Simulation summary

RPBE on rescaled rev-vdW-DF2 geometries predicts that one hydrogen atom incorporated substitutionally on the titanium sublattice 4.2 Å beneath the C49-TiSi2(021) surface terminated by silicon (axes a < c < b, H sits at the side of the vacancy, whose formation is included) (remark: the same calculation in rev-vdW-DF2 missed its lab check on pure metals; the real surface would probably be partly covered by its own adatoms) has a substitution energy of H for Ti, H from gaseous ½ H2, Ti returned to solid Ti of 3.78 eV and an energy of the impurity at this site relative to the same kind of site 4.5 Å deep (negative means more stable here) of 0.08 eV.
RPBE on r2SCAN geometries predicts that Ge at an W site in a-Ru46W28N26 (averaged over the different sites) (remark: not checked against measurements; a learned potential made the glass; only 2 sites gave a value) has a substitution energy with bulk Ge and bulk W as reference states of 1.26 eV.
RPBE on rescaled rev-vdW-DF2 geometries predicts that H in place of one Mo atom 2.3 Å below the Mo/Si-terminated tetragonal MoSi2(110) surface (H sits at the side of the vacancy, whose formation is included) (remark: the same calculation in rev-vdW-DF2 missed its lab check on pure metals) has a substitution energy of H for Mo, H from gaseous ½ H2, Mo returned to solid Mo of 3.94 eV and an energy of the impurity at this site relative to the same kind of site 4.6 Å deep (negative means more stable here) of -0.31 eV.
r2SCAN+rVV10 on rescaled rev-vdW-DF2 geometries predicts that Pd in place of one Ni atom 4.3 Å below the Al-terminated NiAl(100) surface (remark: the same calculation in rev-vdW-DF2 missed its lab check on pure metals; the clean slab may be magnetic) has an E_sub (Pd from Pd(s), Ni to FM Ni(s)) of -0.18 eV.
BEEF-vdW on rescaled rev-vdW-DF2 geometries gives substitutional Nb at the Ti site 0.4 Å below the Si/Ti-terminated TiSi(210) surface (setting with a > c > b) (remark: the same calculation in rev-vdW-DF2 missed its lab check on pure metals) an E_f(Nb_Ti) with respect to solid Nb and Ti of 0.36 eV and an energy of the impurity at this site relative to the same kind of site 5.1 Å deep (negative means more stable here) of 0.16 eV.
rev-vdW-DF2 predicts that Ni_Si in Ti5Si3(0001) (Si/Ti-terminated, site depth 5.1 Å) (remark: this method missed its lab check on pure metals) has a formation energy of substitutional Ni with respect to elemental solid Si and ferromagnetic bulk Ni of 1.59 eV.
r2SCAN+rVV10 on rescaled rev-vdW-DF2 geometries predicts that one palladium atom incorporated substitutionally on the tantalum sublattice 0.6 Å beneath the epsilon-TaN(10-11) surface terminated by nitrogen (remark: the same calculation in rev-vdW-DF2 missed its lab check on pure metals) has an E_f(Pd_Ta) with respect to solid Pd and Ta of 1.70 eV.
rev-vdW-DF2 predicts that Sc_Si in WSi2(112) (tetragonal phase, Si termination, depth 2.5 Å) (remark: this method missed its lab check on pure metals) has an E_f(Sc_Si) with respect to solid Sc and Si of 0.68 eV and an energy of the impurity at this site relative to the same kind of site 4.4 Å deep (negative means more stable here) of -0.24 eV.
RPBE on rescaled rev-vdW-DF2 geometries predicts that Ir substituting for one Ti atom at a depth of 1.3 Å in Al-terminated γ-TiAl(110) (Miller indices refer to the four-atom cell) (remark: the same calculation in rev-vdW-DF2 missed its lab check on pure metals) has an E_f(Ir_Ti) with respect to solid Ir and Ti of -1.04 eV and an energy of the impurity at this site relative to the same kind of site 4.2 Å deep (negative means more stable here) of -0.52 eV.
r2SCAN+rVV10 on rescaled rev-vdW-DF2 geometries predicts that substitutional Sc at a lattice site 2.3 Å below the stepped Ru(10-15) surface (remark: the same calculation in rev-vdW-DF2 missed its lab check on pure metals) has an E_f(Sc_Ru) with respect to solid Sc and Ru of -0.81 eV and an energy of the impurity at this site relative to the same kind of site 3.9 Å deep (negative means more stable here) of -0.25 eV.
DFT-r2SCAN predicts that Ag at an Zr site in a-Zr41Si11N48 (averaged over the different sites) (remark: not checked against measurements; a learned potential made the glass) has a substitution energy with bulk Ag and bulk Zr as reference states of 3.89 eV.
RPBE on rescaled rev-vdW-DF2 geometries predicts that a substitutional H atom in the top layer of Cu(110) (H at the side of the vacancy, vacancy formation included) (remark: the same calculation in rev-vdW-DF2 missed its lab check on pure metals; metastable, as the impurity lies lower away from the site) has a substitution energy of H for Cu, H from gaseous ½ H2, Cu returned to solid Cu of 0.28 eV and an energy of the impurity at this site relative to the same kind of site 3.7 Å deep (negative means more stable here) of -1.03 eV.